Computed values

According to ωB97M-V/SMD//B3LYP-D4 with no outer waters, the aqueous [Ru(C$_2$H$_7$NO)$_2$(H$_2$O)$_2$]³⁺ ion (octahedral, doublet, ligand bound by 2 alcohol OH and 2 amine N, protonated at coordinated alcohol O ×2; ligand, in any protonation state: ethanolamine) has a lowest Wiberg bond order from Ru to the ligand's alcohol OH of 0.28, a highest Wiberg bond order from Ru to the ligand's alcohol OH of 0.42, a lowest Wiberg bond order from Ru to the ligand's amine N of 0.49, a highest Wiberg bond order from Ru to the ligand's amine N of 0.51, a lowest Wiberg bond order from Ru to water of 0.32 and a highest Wiberg bond order from Ru to water of 0.40.